First-principles data

At the r2SCAN on r2SCAN+rVV10 geometries level, a free-standing (001) film of 6 cation layers cut from antipolar orthorhombic (Pbca) HfO2 (indexed on a 10.0 × 5.2 × 5.0 Å cell, bare, doped with 2 Gd for Hf and 1 O vacancy per 52 Å² cell, dopants in the second cation layer) (remark: not checked against measurements; includes a move of the O vacancy to the surface) shows an E$_{sol}$ (from bixbyite Gd$_2$O$_3$, releasing m-HfO$_2$) of 0.035 eV per Gd and a change in vacuum-level discontinuity on dopant incorporation (surface near the dopants minus remote surface) of 0.02 eV.